Compound  Space group  Case  Method  c-axis κ_lat at 300 K from first-principles Boltzmann transport (r²SCAN) [W m-1 K-1]
Ca2ZrO4  No. 61  temperature: 300  DFT-r2SCAN  4.50